{"compound": "cubic Al (111)/orthorhombic NiSi (111) junction", "method": "r2SCAN+rVV10", "interface separation energy [J m⁻²]": 3.06, "minimum distance across the interface d_min [Å]": 2.26, "work function of Al minus that of NiSi [eV]": -0.386}
{"compound": "cubic La (100) deposited on orthorhombic Ba2PdF6 (100)", "method": "r2SCAN+rVV10 with HSE06 band edges", "remark": "this method failed a lab check: a barrier's change between two metals on one substrate", "ΦBn [eV]": 0.600, "ΦBp [eV]": 3.42}
{"compound": "cubic Al (110)/cubic VFeSb (100) junction, coincidence cell 4", "method": "r2SCAN+rVV10", "remark": "this method failed a lab check: work of separation", "interface separation energy [J m⁻²]": 2.76}
{"compound": "film of RuAl (110) on ZrO2 (111) (baddeleyite type)", "method": "r2SCAN+rVV10", "interface spacing [Å]": 2.00}
{"compound": "β-Al0.5In0.25Ga1.25O3/β-Ga1.5Al0.5O3 interface grown on β-Ga2O3(010)", "method": "a dielectric-dependent hybrid+SOC", "remark": "this method failed a lab check: barrier for holes", "valence band lineup (β-Al0.5In0.25Ga1.25O3 measured from β-Ga1.5Al0.5O3) [eV]": 0.0342}
{"compound": "hexagonal Pr (0001)/orthorhombic Si2N2O (010) junction", "method": "r2SCAN+rVV10", "remark": "this method failed a lab check: work of separation", "interface separation energy [J m⁻²]": 2.71}
{"compound": "R-3m Bi2Te2Se(0001) on F-43m GaSb(111)A", "method": "r2SCAN+rVV10 with HSE06 band edges", "valence band lineup (Bi2Te2Se measured from GaSb) [eV]": -1.12, "conduction band lineup (Bi2Te2Se measured from GaSb) [eV]": -1.44}
{"compound": "vertical WTeSe/PtSeTe heterostructure of monolayers", "method": "r2SCAN+rVV10 with HSE06 band edges", "conduction band lineup (WTeSe measured from PtSeTe) [eV]": -0.161}
{"compound": "monolayer GaSe on TiS2", "method": "r2SCAN+rVV10", "unrelaxed work of separation W_sep [J m⁻²]": 0.239, "interface distance d [Å]": 3.40, "WF of the contact [eV]": 5.98, "change in E_vac after adding the 2D layer [eV]": -0.272}
{"compound": "hexagonal GaN (10-10)/rhombohedral RbNdS2 (10-11) junction", "method": "r2SCAN+rVV10", "interface separation energy [J m⁻²]": 0.762, "minimum distance across the interface d_min [Å]": 2.29, "interface dipole Δ [eV]": 1.63}
{"compound": "P4/mmm TiAl(110) on Pm-3m SrTiO3(100)", "method": "r2SCAN+rVV10", "minimum distance across the interface d_min [Å]": 2.01, "interface dipole Δ [eV]": 0.182}
{"compound": "vertical SnSe2/BiTeBr heterostructure of monolayers", "method": "r2SCAN+rVV10", "binding energy between the layers [meV/Å^2]": 10.6, "interlayer separation [Å]": 3.48, "interface dipole Δ [eV]": 0.00688}